Computed values

According to r2SCAN meta-GGA, orthorhombic NiAu5 (space group Amm2, #38) has a shortest Ni–Au distance of 2.71 angstrom and a minimum Au–Au interatomic distance of 2.77 angstrom.